GeBiSbTe4 (R3m) by r2SCAN+rVV10 (remark: doubtful: it includes the strain energy of another functional's geometry) => ΔHf -0.14 eV per atom